Calculated properties

Nb(110) with 3.3 F per nm² on its terrace, etch step *NbF2 + *F → NbF3(g) (the Nb is an adatom, and takes F from the terrace), 1.23 nm² cell
functional: r²SCAN+rVV10
niobium-fluorine distance in the transition-state geometry, for the bond that forms: 2.17 Å
length of the shortest of 3 scissile Nb-F bonds in the transition-state geometry: 2.19 Å
Nb–F separation at the saddle point (longest of 3 bonds broken in the reaction): 3.40 Å
lower bound for the TS imaginary mode (magnitude): 82 cm⁻¹